Relaxed structures from a DFT study of the gas-phase protolysis InCp + PH3 → In(PH2) + CpH

They can include metastable forms and fragments. Learned potentials proposed many of the starting structures.

A free molecule (2 H, 1 In and 1 P atoms, singlet), relaxed in ωB97X-D3(BJ):
4
pbc="F F F"
In 0.322 -0.824 -1.757
P 0.377 -0.143 0.722
H -1.045 -0.253 0.735
H 0.346 1.219 0.3

The products' complex (5 C, 8 H, 1 In and 1 P atoms, singlet), relaxed in ωB97X-D3(BJ):
15
pbc="F F F"
In 0.957 1.879 -0.541
C 0.219 -0.773 1.012
H 0.321 -0.56 2.078
C -0.978 -0.456 0.211
H -1.883 0.007 0.609
C -0.76 -0.825 -1.075
H -1.465 -0.732 -1.904
C 0.592 -1.48 -1.184
H 0.478 -2.551 -1.44
C 1.152 -1.334 0.207
H 2.142 -1.683 0.507
P -0.411 2.698 1.512
H -1.574 2.803 0.695
H -0.023 4.048 1.276
H 1.234 -1.039 -1.965
